Simulation summary

r2SCAN gives Ti2MoCu in Fm-3m a mass density of 7.12 g/cc, an E_compound − E_competing phases of 23 meV/atom, an E_coh of 4.84 eV per atom and a density of states at the Fermi level of 0.77 per eV per atom. r²SCAN+rVV10 predicts that ι-Ce7O12 has a mass density of 6.64 g/cc, an E_compound − E_competing phases of -21 meV/atom, an E_coh of 7.18 eV per atom and a density of states at the Fermi level of 1.53 per eV per atom. r2SCAN gives Pt7Ga in Fm-3m a mass density of 19.67 g/cc, an E_compound − E_competing phases of 14 meV/atom, an E_coh of 5.55 eV per atom and a density of states at the Fermi level of 1.25 per eV per atom. r2SCAN gives TiNb5C5 in C2/m a mass density of 7.26 g/cc, an E_compound − E_competing phases of 29 meV/atom, an E_coh of 7.52 eV per atom and a density of states at the Fermi level of 0.33 per eV per atom. r²SCAN+rVV10 predicts that Ag5Te3 in I4/mcm has a mass density of 7.86 g/cc, an E_compound − E_competing phases of 64 meV/atom, an E_coh of 2.93 eV per atom and a density of states at the Fermi level of 0.15 per eV per atom. As measured, Ag5Te3 (stützite, P6/mmm) has a density of 8 g/cm³ (measured on natural mineral). r2SCAN predicts that KLaTe2 in R-3m has a mass density of 4.58 g/cc, an E_compound − E_competing phases of -110 meV/atom and an E_coh of 4.10 eV per atom. PBEsol gives Mo3Al2C in P4132 a mass density of 7.41 g/cc, an E_compound − E_competing phases of 53 meV/atom and a density of states at the Fermi level of 0.64 per eV per atom. r2SCAN predicts that Li2CaSiS4 in I-42m has a mass density of 2.26 g/cc, an E_compound − E_competing phases of 9 meV/atom and an E_coh of 4.23 eV per atom. PBEsol gives Tc2Ge in Pnma a mass density of 10.62 g/cc, an E_compound − E_competing phases of 159 meV/atom and a density of states at the Fermi level of 1.04 per eV per atom. r2SCAN gives MnPtSb in F-43m a mass density of 10.30 g/cc, an E_compound − E_competing phases of -40 meV/atom, an E_coh of 4.43 eV per atom and a density of states at the Fermi level of 0.30 per eV per atom. Experiment gives it a density of 10.38 g/cm³ (C1b, slowly cooled from 850 C, ordered). r2SCAN gives RbCu5Se3 in Pmma a mass density of 5.95 g/cc, an E_compound − E_competing phases of 17 meV/atom and an E_coh of 3.49 eV per atom. r²SCAN+rVV10 predicts that K2In2Te3 in C2/m has a mass density of 4.40 g/cc, an E_compound − E_competing phases of -21 meV/atom and an E_coh of 2.97 eV per atom. optB86b-vdW gives baddeleyite-type niobium oxynitride in P2_1/c a mass density of 6.35 g/cc and an E_compound − E_competing phases of -47 meV/atom. r2SCAN gives Sc6Ni2In in Immm a mass density of 4.52 g/cc, an E_compound − E_competing phases of 3 meV/atom, an E_coh of 4.38 eV per atom and a density of states at the Fermi level of 0.94 per eV per atom. PBEsol predicts that AuAl in P2_1/m has a mass density of 11.02 g/cc, an E_compound − E_competing phases of -15 meV/atom and a density of states at the Fermi level of 0.23 per eV per atom. In experiments on AuAl (P21/m), the density is 10.7 g/cm³ (monoclinic B31). r²SCAN+rVV10 gives copper germanium telluride in Imm2 a mass density of 6.11 g/cc, an E_compound − E_competing phases of 15 meV/atom, an E_coh of 3.40 eV per atom and a density of states at the Fermi level of 0.155 per eV per atom. Measurements on Cu2GeTe3 (diamond type) find a density of 6.14 g/cm³ (experimental).